{"compound": "LuLaO₃", "space_group": "C2/m, #12", "method": "DFT-PBE", "lattice constant a [Å]": 13.44, "unit-cell edge length b [Å]": 3.841, "lattice parameter c [Å]": 6.438, "density ρ [g/cm^3]": 8.096, "average nearest-neighbor distance ⟨dNN⟩ [Å]": 2.255, "interaxial angle β in the conventional cell [°]": 116.6}